Crystal; System; Method; Remark; Result
indium zinc oxide (amorphous, 1 In per 3 Zn); "O atom (bonded to 1 In and 3 Zn; 3.16 Å from the defect) at an O vacancy holding one H (charge -1; as H on metal; the missing O was bonded to 1 In and 3 Zn; nearest metals Zn at 1.5 Å, Zn at 1.7 Å, Zn at 1.8 Å, Zn at 2.6 Å and Zn at 2.9 Å)"; HSE06 on r2SCAN geometries; "such values missed their lab check; a learned potential made the glass; metals trap two of the electrons, and in HSE06 such forms are almost never as stable as charge +1"; ¹⁷O QCC (C_Q) -0.93 MHz
α-cristobalite SiO₂(101) surface with a single-silanol density of 4.9 nm⁻²; "reaction O-SiH3* + N2H4 → O-SiH2(NHNH2)* + H2 (co-reactant's ligand exchange; following O-H* + SiH3(NiPr2) → O-SiH3* + HNiPr2; the grafted Si is bonded to one O of the surface), 1.63 nm² surface cell"; r2SCAN+rVV10; -; "difference in zero-point energy between the transition state and the adsorbed state -0.13 eV; change in the transition-state energy on including ZPE, versus separated reactants -0.02 eV; change in the pre-reaction adsorption energy on including ZPE 0.10 eV; difference in zero-point energy between the separated products and the separated reactants (products minus reactants) -0.17 eV"